Simulation summary

Crystal & Space group & System & Theory & Remark & Result & expt. \\
\hline
wurtzite beryllium telluride & - & carriers: holes & full matrix elements in PBEsol, on HSE06's bands & - & hole mobility from full matrix elements 800 cm²/(V s) & - \\
Li4SrO & Pmmm & - & r2SCAN meta-GGA & - & density 1.78 g/cm³; cohesive energy 2.74 eV/atom; states at Fermi level 0.334 per eV per atom & - \\
lanthanum(III) fluoride (LaF3) & P6_3/mmc & - & r2SCAN+D4 & - & bulk modulus 107 GPa & LaF3 (tysonite, P-3c1): bulk modulus = 104.9 GPa \\
BaSc4Os2Sn & Cmcm & - & r2SCAN+rVV10 & - & volume 23.6 Å³ per atom & - \\
MgTa6O16 & Pmm2 & - & r2SCAN meta-GGA & - & volume 11.6 Å³ per atom & - \\
Mg3HgBe4Te8 & P-4 & - & r2SCAN+rVV10 & - & density 5.02 g/cm³; energy above competing phases 32 meV/atom; cohesive energy 3.22 eV/atom & - \\
Rh2Th2O7 & Fd-3m & - & r2SCAN+U & - & shear modulus 86 GPa; Young's modulus 228 GPa & - \\
Y2CdSe4(0 1 0) & Cmc2_1 & - & r2SCAN+rVV10 & - & surface energy 0.80 J/m² & - \\
BaMgBeAl2N4 & P4_2/m & - & r2SCAN meta-GGA & - & density 4.41 g/cm³; cohesive energy 4.94 eV/atom & - \\
Ba3Cu4Si2 & Cmmm & - & r2SCAN meta-GGA & - & density 5.30 g/cm³; energy above competing phases 131 meV/atom; cohesive energy 3.60 eV/atom; states at Fermi level 0.70 per eV per atom & - \\
Tm8C3S6 & P-31m & against: TiO2 & G0W0 from r2SCAN & 4f levels left out & calculated band gap by G0W0 0.88 eV & - \\
pyrochlore yttrium digermanate(1 1 1) & Fd-3m & - & r2SCAN meta-GGA & may be polar & surface energy 1.76 J/m² & - \\
BaLa5AlSnO2 & P4/mmm & - & r2SCAN+rVV10 & - & net moment 0.00 μB per atom & - \\
β-gallium monoselenide & P6_3/mmc & - & G0W0 from r2SCAN (with r2SCAN's spin-orbit coupling added) & - & calculated least direct gap by G0W0 with spin-orbit coupling 2.20 eV; calculated excess of the least direct gap over the band gap by G0W0 with spin-orbit coupling 0.00 eV & - \\
Ni2AlP & P2_1/c & - & r2SCAN meta-GGA & - & net moment 0.00 μB per atom & - \\
RhBi2 & P31m & - & r2SCAN meta-GGA & - & calculated band gap 0.00 eV & RhBi2 (phase not stated): band gap = 0 eV (a metal, no gap) \\
BaMg2Si2O7 & C2/c & - & r2SCAN meta-GGA & - & energy of formation -3.15 eV per atom & - \\
NaYMgMoO6 & Pc & - & r2SCAN meta-GGA & - & net moment 0.00 μB per atom & - \\
Co18Pt6Cu3Si & P-3m1 & - & r2SCAN meta-GGA & - & volume 12.0 Å³ per atom & - \\
CuMoS3(0 1 0) & Pmc2_1 & - & r2SCAN meta-GGA & - & ionization potential 5.75 eV & - \\
KPa2P3 & P-3m1 & (0001) surface & r2SCAN meta-GGA & - & surface energy 0.57 J/m² & - \\
yttrium(II) oxide (YO) & R-3m & - & r2SCAN+rVV10 & - & bulk modulus 115 GPa & - \\
Fe3Co4Zn & I4_1/amd & isolated Cu solute atom & r2SCAN meta-GGA & - & heat of solution of Cu 0.37 eV; heat of solution of Cu at saturation 0.52 eV; change of volume by one atom of Cu 2.3 Å³; excess of the heat at saturation over that from the element 0.15 eV & - \\
Hf2RhPdSnAs(11-20) & R3m & - & r2SCAN meta-GGA & - & work function 4.16 eV & - \\
Cd4SeS3 & I4/mmm & substitutional chlorine on the sulfur site & a hydrogen-like model (on r2SCAN's band mass) & a hydrogen-like estimate & dopant donor level below the conduction-band bottom 0.00 eV; defect's deepest level, from the nearer band edge 0.00 eV & - \\
LiAg7Hg3Sn4TcTe8Se8 & P1 & (001) surface & r2SCAN+rVV10 & - & surface energy 0.38 J/m² & - \\
WTc3C2 & P6_3/mmc & isolated O solute atom & r2SCAN meta-GGA & - & heat of solution of O on C's site -2.36 eV; heat of solution of O on C's site at saturation 0.75 eV; change of volume by one atom of O on C's site -0.3 Å³ & - \\
K2BeTiO4 & Pca2_1 & - & r2SCAN+rVV10 & - & shear modulus 38 GPa; Young's modulus 97 GPa & - \\
CsBaLa32As30(0 0 1) & P422 & - & r2SCAN meta-GGA & - & surface energy 0.74 J/m² & - \\
Cu2GeTeSe2 & Imm2 & - & r2SCAN meta-GGA & - & shear modulus 29 GPa; Young's modulus 75 GPa & - \\
Mo36Se43 & P3 & - & r2SCAN meta-GGA & - & bulk modulus 34 GPa & - \\
Y4Cd3F18 & I-43m & - & HSE06 hybrid DFT & - & calculated least direct gap 6.81 eV & - \\